First-principles data

Within one-shot HSE06 on r²SCAN+rVV10 orbitals and geometries, a free-standing (001) film of 6 cation layers cut from polar orthorhombic (Pca21) ZrO2 (polar axis c, 1×2 cell, with 2 × (OH⁻ added on the positive face and H⁺ added on the negative face), doped with 1 Hf for Zr per 53 Å² cell, dopants in the middle layers) (remark: not checked against measurements; sensitive to the arrangement of H; the k-mesh can miss a band edge) is found to have an ionisation energy (polarization's positive face) of 7.56 eV, an ionisation energy (polarization's negative face) of 6.63 eV, an electron affinity (polarization's positive face) of 2.22 eV, an electron affinity (polarization's negative face) of 1.29 eV and a theoretical band gap (counting any surface states) of 5.33 eV.